Calculations on a neutral Au-on-Ca antisite defect in CaMg₂Au₂ (space group No. 123) (30-atom cell) with r²SCAN (remark: doubtful: the cell's symmetry or starting geometry may have kept it from a lower structure) yield an electronic DOS in a window of about ±0.4 eV centered on the Fermi energy of 0.402 states/eV per atom.